crystal, space group, case, functional, remark, result
Σ53 (6-41)[11-2] symmetric tilt grain boundary in bcc W, -, -, r2SCAN meta-GGA, -, "radius of the largest empty sphere, measured to the nearest atom center 2.23 Å"
gas-phase reaction GaH2(NHMe) → GaH + MeNH2, -, -, CCSD(T)//PBE0-D3(BJ), not checked against measurements, ΔrH(298 K) 114.6 kJ mol⁻¹
the gas-phase dissociation BH2Ph⁻ → BH2⁻ + Ph, -, -, ωB97M-V//ωB97X-D3(BJ), not checked against measurements; a ground state's spin is unsure, fragmentation energy at 0 K 5.38 eV
conversion of surface-bound MoF6 and SiH3 into surface-bound MoF5 and SiH3F on Mo(110), -, -, RPBE//rev-vdW-DF2, "this method puts whole depositions too far uphill; an adsorbed state has a lower form, perhaps behind a barrier", energy of reaction with all species adsorbed separately -1.93 eV
m-hafnium oxide, -, "copper in an interstitial position (Cu_i), net spin 0 μB at charge +1 and 1 μB at charge 0", r2SCAN meta-GGA, one charge is never the lowest (negative U); this method missed its lab check, (0/+) thermodynamic transition level above the valence band edge 4.15 eV; donor ionization energy (0/+) 0.43 eV
Cu(111) (clean surface), -, "tetrakis(dimethylamido)hafnium adsorbed on a full inhibitor layer of pivalic acid (bound by tBuCOOH → C5H9O2* + ½ H2; 3.4 per nm²), 1.48 nm² cell, gas at 10 Pa", transition-state theory on r2SCAN+rVV10, not checked against measurements; with estimated vibrations, "log10 of the equilibrium fractional coverage by the intact molecule at 250 °C, ignoring reactions -10.1"
diamond-cubic Ge, Fd-3m, "vacancy of Ge next to interstitial F, net spin 0 μB at charge +1 and 1 μB at charge 0", HSE06 + one-dimensional multiphonon theory, "the carrier changes its orbital on the way; such values missed their lab check badly, and real capture can be far faster", "direct non-radiative multiphonon capture cross-section for holes at room temperature, defect initially in charge state 0 4.1e-15 cm²; direct non-radiative multiphonon capture cross-section for holes at 150 K, defect initially in charge state 0 4.1e-15 cm²; direct non-radiative multiphonon capture cross-section for holes at 450 K, defect initially in charge state 0 3.5e-15 cm²; hole capture coefficient C_p at room temperature by direct multiphonon capture, initial charge state 0 7.7e-08 cm³/s; activation energy of the hole capture cross section near 300 K for charge state 0 -0.01 eV"
elementary step SiI2N(CH3)2* + * → SiIN(CH3)2* + I* on NbSi2(10-12) with Si termination, -, -, rev-vdW-DF2, not checked against measurements, energy of reaction with all species adsorbed separately -0.77 eV
low-density amorphous InGaZnO4 (5.53 g/cm³), -, "O atom (neighbours Ga at 1.82 Å (which has 4 O), Zn at 1.98 Å (5 O), In at 2.14 Å (4 O); 2.4 Å from the defect) at an O vacancy (charge 0; the missing O was bonded to 1 In and 2 Ga; nearest metals Ga at 1.6 Å, In at 1.7 Å, Ga at 2.5 Å, Zn at 3.0 Å and Ga at 3.5 Å)", r2SCAN with half a core hole, such values missed their lab check; a learned potential made the glass, change in oxygen K-edge X-ray absorption onset energy from that of the same atom without the defect 0.05 eV; O K-edge absorption centroid shift relative to the same atom without the defect -0.12 eV
a 4-layer stack of MoSe2 in AbA BaB AbA BaB stacking, -, "sites lettered from the bottom, anions in capitals", HSE06 on r2SCAN+rVV10 geometries, not checked against measurements, computed band gap E_g 1.5 eV
a-TiO2 with an OH site density of 4.1 sites/nm², -, "MoO2Cl2 adsorbed on a full inhibitor layer of trimethoxy(propyl)silane (bound by Si(nPr)(OMe)3 + H* → SiC5H13O2* + CH4O; 2.0 per nm²), less one molecule per cell,, 1.46 nm² cell", transition-state theory on rev-vdW-DF2//r2SCAN+rVV10, not checked against measurements; one patch of a glass that a learned potential made; with estimated vibrations, Arrhenius activation energy of molecular desorption at 400 °C 0.95 eV; base-10 logarithm of the rate constant for desorption of the intact molecule in s⁻¹ at 250 °C 8.3; base-10 logarithm of the rate constant for desorption of the intact molecule in s⁻¹ at 400 °C 10.4; base-10 logarithm of the rate constant for desorption of the intact molecule in s⁻¹ at 550 °C 11.7
alpha-gallium nitride, -, "rhodium on the gallium site (RhGa), net spin 0 μB at charge +2 and 1 μB at charge +1", DD-r2SCAN, "from an extrapolated curve; such barriers missed their lab check, and real ones can be far lower", "electron capture barrier E_b (classical, CCD, initial charge state q = +2) 1.64 eV"
PdY, "Cmcm, orthorhombic", "(100) top surface, current in that plane and perpendicular to [001], single crystal with fully diffuse surfaces", r2SCAN + a Boltzmann size-effect model, not checked against measurements; its bulk resistivity comes from a calculation that missed its lab check, "ρ_film (5 nm, 295 K) 40.5 μΩ-cm; ρ_film (10 nm, 295 K) 34.1 μΩ-cm; ρ_film (20 nm, 295 K) 30.4 μΩ-cm"
bare C54-phase TiSi2(001), -, "reaction C4H7O* → C3H7* + CO* at a full inhibitor layer of butanal (bound by butanal → C4H7O* + H*; 3.8 per nm²), 1.57 nm² cell", optB88-vdW//r2SCAN+rVV10, r2SCAN+rVV10 missed its lab check on layers' densities and losses; the slab has a lower form, E_a 1.45 eV
isolated system of one neutral copper atom and one neutral yttrium atom, -, "lowest electronic state found, relative to the separate atoms", scalar-relativistic Hartree-Fock, not checked against measurements, interatomic potential at 2 Å 2.702 eV; interatomic potential at 2.2 Å 1.386 eV
baddeleyite (zirconia), -, "carbon in an interstitial position (C_i), charge +1, spin 1/2, about C1 symmetry, nucleus: Zr with 7 O at 2.08 to 2.24 Å and 1 C at 2.39 Å, 2.39 Å from the atom with the most spin", PBEsol on HSE06 geometries, this charge is never the stable one, quadrupole interaction constant eQV_zz/h for zirconium-91 33.4 MHz; N↑ − N↓ in the atom's Voronoi cell 0.130 electrons